| Crystal | Symmetry | System | Functional | Calculated VBM–CBM gap [eV] |
|---|---|---|---|---|
| Sc4SbTe4 | C2/m, #12 | uniaxial strain ε = -2% along [001] | hybrid DFT (HSE06) | 0.00 |